crystal & case & theory & remark & IR intensity per cell summed over both in-plane directions [km/mol] \\
\hline
amorphous SiO2 with 4.1 OH per nm² & band of the symmetric C-H stretch of CH2 bonded to C and O (mixed with the symmetric C-H stretch of CH3 bonded to C; one mode per cell) at the reacting site after the step O-H* + SiMe3(OEt) → O-SiMe2(OEt)* + CH4, 1.5 nm² cell & DFT (PBEsol) & not checked against measurements; one small patch, and a learned potential made the glass; the product may have lower forms; rough, from few k-points & 12 \\